Calculated properties

1. Ge (Fd-3m, cubic), He_i at the 90° Shockley partial, Burgers vector 1/6⟨112⟩, line along ⟨110⟩, glide plane (111), core structure: glide set, with the double-period reconstruction, one defect per 16.1 Å of line: dielectric-dependent r²SCAN hybrid on r²SCAN geometries (remark: the same calculation in r2SCAN missed its lab check in Si; an electronic state is unsure) defect–dislocation binding energy for q = 0, positive for attraction 0.45 eV
2. C-type Y2O3, N–Ca complex (N_O–Ca_Y), charge -1, spin 1/2, on the Y site with 6 O at a mean 2.28 Å, about C1 symmetry, nucleus: N with 3 Y at 2.27 to 2.34 Å and 1 Ca at 2.51 Å, part of the defect and with the most spin: r²SCAN on HSE06 geometries ¹⁴N NQCC 6.42 MHz, site spin magnetisation (Voronoi-cell integration) 0.864 electrons
3. cubic diamond (C), vacancy–Si complex (Vac_C–Si_C), charge -1, spin 1/2, about C2h symmetry, nucleus: C with 3 C at 1.51 to 1.54 Å and 1 Si at 1.98 Å, with the most spin, mean of 4 alike: DD-PBE0 on HSE06 geometries ¹³C Fermi contact term a 66.2 MHz, ¹³C anisotropic hyperfine parameter b (A∥ = a + 2b) 18.8 MHz, site spin magnetisation (Voronoi-cell integration) 0.162 electrons
4. Al2Pt (Fm-3m, cubic), vacancy-mediated Mg diffusion, substitutional on the Al site, paired with V_Al: r²SCAN Bader charge on Mg at the saddle point 1.58 e, m_Mg at the TS 0 Bohr magnetons, transition-state relaxation volume 0.6 Å³, shortest Mg-Pt interatomic distance at the saddle point 2.62 Å, shortest Mg-Al interatomic distance at the saddle point 2.97 Å
5. SiH3CH3(ads) → CH3(ads) + SiH3(ads) on CoSi2(111) (Si termination, Co precoverage 5.4 nm⁻²), in-plane cell area 1.12 nm²: RPBE//rev-vdW-DF2 (remark: the program warned about an electronic state; only an estimate, as no saddle converged) reverse activation energy relative to the separately adsorbed products 1.16 eV
6. monoclinic ZrO2 (P21/c), N on O's site next to N on O's site, charge +1, spin 1/2, on the O site with 3 Zr at a mean 2.09 Å and the O site with 3 Zr at a mean 2.09 Å, about C1 symmetry, nucleus: N with 1 N at 1.35 Å and 3 Zr at 2.21 to 2.22 Å, part of the defect, 1.35 Å from the atom with the most spin: r²SCAN on HSE06 geometries site spin magnetisation (Voronoi-cell integration) 0.248 electrons
7. an As vacancy near the interface of Al2O3 on Ga-terminated GaAs(001), 1.7 Å into the GaAs from interface 1, the upper cation-terminated (001) face of GaAs against Al2O3, at a site bonded to 4 Ga: r²SCAN (remark: one site in one model; the defect moves or rebonds away from this site; includes a wider rearrangement of the stack; not converged with the cell's size; the same calculation in HSE06 missed its lab check) -1/-3 CTL relative to the GaAs VBM 0.77 eV
8. V_O–H complex near the a-HfO2/a-InGaZnO4 interface, in the amorphous InGaZnO4, 6.3 Å away from interface 1: r²SCAN (remark: one site in one model; a nearby site is lower; a lower state of another sort isn't counted; a lower structure may be missing; the passivant doesn't stay bonded at the defect; includes a wider rearrangement of the stack; its depth differs with its charge; not checked against measurements) H dissociation energy to interstitial H 5.8 Å into a-InGaZnO4, E_F at the VBM of a-InGaZnO4 -0.38 eV, H dissociation energy to interstitial H 5.8 Å into a-InGaZnO4, E_F at mid-gap of a-InGaZnO4 -0.38 eV, E_bind (> 0 if bound) relative to interstitial H 5.8 Å into amorphous InGaZnO4, E_F at CBM (a-InGaZnO4) -0.38 eV
9. N adsorbed on Al/Ni-terminated NiAl(110), least strongly bound atom of the N adlayer (5.7 nm⁻², 4 per cell), lowest-energy site, other adatoms remaining on the surface: rev-vdW-DF2 wavenumber ν̃ of the lowest of three localised nitrogen vibrations in a static lattice 409 cm⁻¹, median of the three nitrogen vibration frequencies in the rigid-lattice approximation 501 cm⁻¹, frozen-host frequency of the hardest of the three vibrational modes of the nitrogen atom 665 cm⁻¹
10. the gas-phase protolysis WOCl3F + HF → WOCl2F2 + HCl: transition-state theory with Eckart tunneling on PBE0-D3(BJ)//ωB97X-D3(BJ) (remark: the same calculation in ωB97M-V missed its lab check on rates) log₁₀ of the second-order rate constant (cm³ molecule⁻¹ s⁻¹) in the infinite-pressure limit at 100 °C -16.9, log₁₀ of the second-order rate constant (cm³ molecule⁻¹ s⁻¹) in the infinite-pressure limit at 200 °C -16.1, log₁₀ of the second-order rate constant (cm³ molecule⁻¹ s⁻¹) in the infinite-pressure limit at 300 °C -15.6, log₁₀ of the second-order rate constant (cm³ molecule⁻¹ s⁻¹) in the infinite-pressure limit at 400 °C -15.2
11. reaction Co(Me-amd)2(g) + 4 H2O2(g) → Co(s) + 4 CO2(g) + 4 HCN(g) + 11 H2(g), Me-amd: N,N'-dimethylacetamidinate: ωB97M(2) with measured sublimation enthalpies (remark: the same calculation in ωB97M-V missed its lab check) ΔH_r at 298 K -6.51 eV
12. rutile SnO2, In atom occupying a Sn lattice site, spin state with total moment 2 μB for defect charge +1 and 1 μB for defect charge 0: HISS (remark: such values missed their lab check) vertical PL energy, conduction band electron captured by the defect at q = +1 1.65 eV, vertical optical transition energy for hole ionization at q = +1 2.40 eV
13. low quartz (SiO2), Li–C complex (Li_i–C_O), N↑ − N↓ equivalent to 1 μB at q = +2 and 2 μB at q = +1, higher-lying local minimum at q = +2: HSE06 (remark: one charge is never the lowest (negative U); it has rearranged away from the named sites; the pair isn't bound at some charges; one vibration describes it poorly; such barriers missed their lab check, and real ones can be far lower) classical h⁺ capture barrier (CCD curve crossing, q_initial = +1) 0.23 eV, Marcus barrier height for hole trapping at the defect with charge +1 0.05 eV
14. rhombohedral MoS2, I atom occupying a S lattice site, substitutional site 3a, coordination number 3 with Mo ligands, mean bond length at the site 2.40 Å: r²SCAN+rVV10 with HSE06 band edges (remark: a charge may not be stable; this method missed its lab check) ε(0/-) − E_v 1.33 eV, E_c − ε(0/-) 0.09 eV
15. oxygen vacancy with an added hydrogen atom near the interface of Al2O3 deposited on Al0.25Ga0.75N(0001), a-Al2O3/Al0.25Ga0.75N(0001) Ga-face, interface 1, 0.8 Å into the a-Al2O3: r²SCAN (remark: one site in one model; not checked against measurements) energy required to remove the H atom to a free neutral atom at fixed defect charge +1 3.54 eV, H removal energy referenced to the free atom at E_F = E_v + E_g of Al0.25Ga0.75N (positive if bound) 2.38 eV
16. the reaction CH3CHCHC* → CH3CCHC* + H* on Al/Ru-terminated RuAl(110): r²SCAN+rVV10//rev-vdW-DF2 (remark: the same calculation in rev-vdW-DF2 missed its lab check; the slab's lower magnetic state isn't used) transition-state energy relative to the adsorbed reactant 0.62 eV
17. 2H-MoSe2 (P63/mmc) with O on 6.25% of the Se sites (2.0×10²¹ cm⁻³), bulk layered crystal, periodic array of neutral dopants, at the undoped r2SCAN+rVV10 lattice, no spin-orbit coupling: HSE06 on r²SCAN+rVV10 geometries (remark: not checked against measurements) VBM shift upon doping, with host-core alignment 0.153 eV, unfolded spectral weight of the valence band maximum 84 %, O contribution to the valence band maximum 7.4 %, conduction-band shift ΔE_c relative to the undoped crystal, aligned at the host cores 0.124 eV, Bloch spectral weight of the CB edge 87 %, O-projected weight of the conduction-band edge 1.1 %
18. ferroelectric orthorhombic HfO2, C–C complex (C_O–C_O), charge +2, at a 4-fold site of O, C1 symmetry, atom: one of the defect's two C, with 1 C and 3 Hf as neighbours: r²SCAN ω_E (stiffest axis, all other atoms clamped) 1331 cm⁻¹, Einstein wavenumber along the intermediate principal axis (all other atoms fixed) 565 cm⁻¹, Einstein-oscillator wavenumber ν̃_E for one atom vibrating along its axis of smallest force constant in an otherwise rigid lattice 331 cm⁻¹
19. gaseous AsO2I, name: iododioxoarsenic: binary-encounter-Bethe (BEB) theory on G0W0 levels//ωB97X-D3(BJ) (remark: not checked against measurements) electron energy E_max at peak ionization cross section 74 eV
20. GaN (10-10) slab with every top Ga bonded to one NH2 and every top N to one H, plus 1.0 adsorbed HF per nm², reaction HF(g) → HF(surface, split or whole), surface area of 0.99 nm² per cell: RPBE//r²SCAN+rVV10 (remark: not checked against measurements) mean ΔE_rxn from zero up to this coverage -1.06 eV
21. adsorbate-free Ir (111) facet, surface Ir atom (bonded to 9 Ir, and to N of the adsorbate; 0.1 Å above the adsorbate-free surface's top heavy atom; one of 2 alike) beside the adsorbed product of the step Ti(NMe2)4 → Ti(NMe2)3* + NMe2*, surface coverage 0.98 nm⁻²: PBEsol ΔSCF on r²SCAN+rVV10 geometries (remark: its lab check passed, but had no case like this; the product may have lower forms) BE(Ir 4f7/2) relative to the Fermi edge with single-line experimental calibration 60.55 eV, XPS chemical shift of Ir 4f7/2 from the substrate component -0.26 eV
22. reaction Cu(P(CH3)3)(acac)* → Cu(acac)* + P(CH3)3* on Al-terminated θ-CuAl2(001) precovered with 16.4 H per nm², 1.83 nm² cell, acac: acetylacetonate: harmonic transition-state theory on RPBE//rev-vdW-DF2 (remark: the saddle has no imaginary mode on a rigid slab; the surface itself rearranges; the layer rearranges into a higher form than its reference, and a lower one may exist; may include a further rebuilding of the surface; may be too fast, as any rise to the separated fragments isn't counted) log10 γ (reaction probability per gas-phase collision with the surface, no blocking by the layer, 300 °C) -25.9
23. Mo (Im-3m, cubic), random substitution of molybdenum by vanadium, c = 25.0/100 per lattice site: LDA on PBEsol geometries electronic density of states at the Fermi energy, N(E_F) 0.52 states/(eV atom)
24. α-Al2O3 with a hydroxylated (1-102) facet carrying terminal OH at 4.1 nm⁻² and bridged OH at 4.1 nm⁻², intact adsorbed pyridine, surface coverage 0.82 nm⁻²: r²SCAN on r²SCAN+rVV10 geometries vacuum-level shift upon adsorption (vs. the adsorbate-free surface) -0.72 eV
25. SiO2/4H-SiC(1-100), C atom (bonded to 4 Si at 1.86 to 1.95 Å; 3.1 Å from the defect's centre; 3.7 Å into the 4H-SiC from the interface) at a C vacancy (charge +2; 5.6 Å into the 4H-SiC from the interface) in a stack: HSE06 ΔSCF (remark: atoms' shifts narrowly missed their lab check; one small model of the interface) C 1s chemical shift relative to the same atom in the absence of the defect 0.91 eV
26. H⁺ release from aqueous [VOF(H2O)4]⁺ to form dissolved [VOF(OH)(H2O)3]: ωB97M-V/SMD//B3LYP-D4 with no outer waters and a literature proton hydration energy (remark: this method missed its lab check; the method's mean absolute error on like measurements is 4.1 log units) acid dissociation constant (pKa) at 25 °C 3.2, standard reaction Gibbs energy at 25 °C 18.2 kJ mol⁻¹
27. additional iridium atom in the amorphous MgSiO3 matrix, +1 charge state, average over supercells: PBEsol on r²SCAN geometries (remark: not checked against measurements; a learned potential made the glass) migration energy barrier to a distance of 10 Å, referenced to the lowest site 2.34 eV
28. Rh(111) (clean surface), ordered monolayer of the phosphonic acid C2H7O3P (R-PO(OH)2 → RPO3H* + ½ H2, R = ethyl), Γ = 3.22 molecules nm⁻², 1/cell: r²SCAN+rVV10 on rev-vdW-DF2 geometries (remark: this kind of calculation missed its lab check; such changes were mostly too negative) work function shift ΔΦ on coating -1.41 eV
29. amorphous GaZnO_x (Ga/Zn = 1/1), Zn atom (bonded to 4 O; 3.22 Å from the defect) at an O vacancy with one H 3.9 Å away (charge -1; as H on metal; the missing O was bonded to 3 Ga; the metals nearest to the vacant site are Ga at 1.3 Å, Ga at 1.5 Å, Zn at 1.8 Å, Zn at 3.2 Å and Zn at 3.3 Å): r²SCAN (remark: not checked against measurements; a learned potential made the glass; metals trap two of the electrons; without the cell's charged background, about 0.2 eV higher per unit of positive charge; with the core hole its sign may differ) ΔE_B(Zn 1s, initial state) with respect to the pristine-film Zn average -0.03 eV, ΔE_B(Zn 1s, initial state) with respect to the same site in the defect-free cell -0.05 eV
30. amorphous Ga-Zn oxide (Ga:Zn = 1:2), O atom (bonded to 1 Ga and 3 Zn; 2.99 Å from the defect) at an O vacancy holding two H (charge 0; as two H on metals; the missing O was bonded to 1 Ga and 3 Zn; nearest metals Ga at 1.7 Å, Zn at 2.2 Å, Zn at 2.4 Å, Zn at 2.5 Å and Zn at 3.3 Å): LAK on r²SCAN geometries (remark: such values missed their lab check; a learned potential made the glass; includes a lasting rearrangement of the glass) ¹⁷O C_Q -3.51 MHz
31. B(CH3)2(OH) + H2O → B(CH3)(OH)2 + CH4 protolysis transition state in the gas phase, via the spin-singlet route: ωB97X-D3(BJ) forming H–C bond length 1.40 Å, Mayer bond order (MBO) of the H–C bond being formed 0.39
32. SiC (P63mc), interstitial Na at the C core of the Frank partial of vacancy type, 4H polytype, Burgers vector 1/4[0001], line along ⟨11-20⟩, fault plane (0001), lowest core structure found, one defect per 12.3 Å of line: HSE06 on r²SCAN geometries (remark: not checked against measurements) most stable charge state at the dislocation core with the Fermi level at mid-gap 0.00 e, lowest-formation-energy charge state in the bulk crystal, E_F at midgap 1 e, +2/+1 charge-state transition energy at the dislocation core, referenced to the bulk valence band edge 1.10 eV, +1/0 charge-state transition energy at the dislocation core, referenced to the bulk valence band edge 1.49 eV, 0/-1 charge-state transition energy at the dislocation core, referenced to the bulk valence band edge 2.04 eV